DFT results

HSE06 hybrid DFT gives a nearest-neighbor Ta_Hf–Si_Hf pair in HZO (HfZrO4) (Pc) (ordered alloy) (remark: some electrons of Si_Hf–Ta_Hf(-4) may be the host's own; Si_Hf–Ta_Hf(-4) may not be converged) a total magnetisation (charge state -4) of 1 μ_B.
HSE06 hybrid DFT predicts that Cl on C's site in 4H-SiC (P63mc) has a total magnetisation (charge state +3) of 0 μ_B, a total magnetisation (charge state +2) of 1 μ_B, a total magnetisation (charge state 0) of 1 μ_B and a total magnetisation (charge state -1) of 0 μ_B.
HSE06 hybrid DFT predicts that a nearest-neighbor N_O–N_O pair in monoclinic zirconia (P2_1/c) (remark: another spin is within 0.1 eV) has a total magnetisation (charge state +2) of 2 μ_B.
HSE06 hybrid DFT predicts that a nearest-neighbor V_La–Ca_La pair in rhombohedral perovskite lanthanum aluminate (remark: the host may rearrange around Ca_La–v_La(0)) has a total magnetisation (charge state 0) of 0 μ_B.
HSE06 hybrid DFT predicts that Ba on Hf's site next to Si on Hf's site in monoclinic HfO2 (P21/c) (remark: the host may rearrange around Ba_Hf–Si_Hf(+1); a lower state of Ba_Hf–Si_Hf(+1) may be missing) has a total magnetisation (charge state +1) of 1 μ_B.
HSE06 hybrid DFT predicts that a nearest-neighbor Li_i–In_Ga pair in beta-gallium oxide has a total magnetisation (charge state +1) of 0 μ_B.
HSE06 hybrid DFT predicts that a nearest-neighbor V_Ga–Te_P pair in gallium phosphide (GaP) has a total magnetisation (charge state -1) of 1 μ_B and a total magnetisation (charge state -2) of 0 μ_B.
HSE06 hybrid DFT gives a nearest-neighbor In_Ga–Fe_Ga pair in gallium nitride (GaN) a total magnetisation (charge state +1) of 4 μ_B, a total magnetisation (charge state 0) of 5 μ_B and a total magnetisation (charge state -1) of 4 μ_B.
HSE06 hybrid DFT gives a nearest-neighbor Hf_Si–As_Si pair in alpha-quartz silica (remark: As_Si–Hf_Si(-1) has rearranged away from the named sites; the host may rearrange around As_Si–Hf_Si(-1)) a total magnetisation (charge state -1) of 0 μ_B.
HSE06 hybrid DFT predicts that Al on Ga's site in InGaZnO4 (P2/m) (an ordered alloy) has a total magnetisation (charge state 0) of 0 μ_B.
HSE06 hybrid DFT gives a nearest-neighbor B_Mg–Al_Mg pair in magnesium oxide (MgO) (remark: Al_Mg–B_Mg(-3) can rearrange into a lower defect; Al_Mg–B_Mg(-3) has rearranged away from the named sites; the host may rearrange around Al_Mg–B_Mg(-3); some electrons of Al_Mg–B_Mg(-3) may be the host's own; Al_Mg–B_Mg can rearrange into a lower defect) a total magnetisation (charge state -3) of 1 μ_B.
HSE06 hybrid DFT predicts that a nearest-neighbor N_O–La_Zr pair in zircon (ZrSiO4) (remark: La_Zr–N_O(+5) may not be converged; the host may rearrange around La_Zr–N_O(+5)) has a total magnetisation (charge state +5) of 1 μ_B.